Computed values

According to SevenNet-l3i5 (machine-learned potential), W3Ru [Immm] has a V/N of 16 Å^3/atom. According to HSE06, ZnY₃C [Pm3̄m] has a calculated band gap of 0.0 eV. According to PBEsol, Mg2Sn2Se3Te [Cm] (-1% biaxial strain in the (100) plane) has a frequency of the lowest Γ-point optical mode (negative values denote imaginary frequencies) of 64.68 cm^-1. According to HSE06, NaAuF₆ [R3̄m] (at a pressure of 1.5 GPa) has a calculated direct band gap of 4.490 eV. At the PBEsol level, Fr₂Au₂SeS [Amm2] shows a highest zone-center phonon frequency of the computed cell of 332.2 cm^-1 and an excess enthalpy over a mechanical mixture of Cmcm FrAuSe and Cmcm FrAuS of 1.472 meV atom⁻¹. At the PBEsol level, Sr₂CdAsSb [Cmc2₁] (+1% biaxial strain parallel to (010)) shows a frequency of the lowest Γ-point optical mode (negative values denote imaginary frequencies) of 49.30 cm^-1. According to r2SCAN, NbPd₅Zn [P4/mmm] has a ΔH_f of -0.4 eV/atom. At the PBEsol level, TiAu₅ [P6̄2m] shows an elastic stiffness constant C44 of 33.47 GPa, an orientationally averaged unscreened plasma frequency of 4.258 eV, an intraband plasma frequency ω_p (E ∥ ab) of 3.933 eV, a c-axis Drude plasma frequency of 4.842 eV, an orientationally averaged ρλ figure of merit of 12.60 10⁻¹⁶ Ω m² and a (ρλ)_ab of 16.55 10⁻¹⁶ Ω m². According to HSE06, MgSnO3 [Amm2] has a calculated band gap of 3.3 eV. In the lab, MgSnO3 (phase not stated) shows an optical gap of 3.38 eV (film, direct allowed, spray-deposited from 1:1 Mg:Sn solution, annealed at 500 C, Tauc plot). According to PBEsol, SrLiO2 [P4/mmm] (on the lattice of SrAgO2) has a density of electronic states g(E) within roughly 0.2 eV on either side of the Fermi level of 1.208 states/eV per atom, a mean Fermi velocity ⟨v_F⟩ of 1.814 10⁵ m/s, an orientationally averaged unscreened plasma frequency of 3.198 eV, an intraband plasma frequency ω_p (E ∥ ab) of 3.801 eV, an orientationally averaged ρλ figure of merit of 10.77 10⁻¹⁶ Ω m² and a (ρλ)_ab of 7.916 10⁻¹⁶ Ω m². At the evGW@r²SCAN level, Cd₃HgSe₄ [Cm] shows a calculated band gap of 0.9 eV. At the TASK level, Cu₂InAlSe₂S₂ [P1] shows a hole effective mass m_h* harmonically averaged over directions of 0.681 mₑ. According to PBEsol, PdPtF₆ [R3̄] (-0.5% [0001] uniaxial strain) has a density of electronic states g(E) within roughly 0.2 eV on either side of the Fermi level of 1.167 states/eV per atom, a strain energy per atom of 0.047 meV atom⁻¹ and a uniaxial normal stress (compression negative) of -0.172 GPa. At the PBEsol level, SrF2 [P-62m] shows a frequency of the lowest Γ-point optical mode (negative values denote imaginary frequencies) of 57.85 cm^-1, an orientationally averaged electronic relative permittivity ε_r,∞ of 2.477, an orientationally averaged refractive index in the long-wavelength limit of 1.574 and a signed birefringence (n_ε − n_ω) of -0.013. Measurements on SrF2 (Fm-3m) find a refractive index of 1.438 (at 589 nm, 298 K). Measurements on SrF2 (fluorite, Fm-3m) find an electronic permittivity of 2.07. At the PBEsol level, Ga₄AlN₅ [R3m] shows a hole effective mass m_h* harmonically averaged over directions of 0.455 mₑ. According to PET-OMat-S+D3(BJ) (machine-learned potential), GeBiTe₂Se [C2] (-0.5% biaxial strain parallel to (001)) has a frequency of the lowest Γ-point optical mode (negative values denote imaginary frequencies) of 19.81 cm^-1.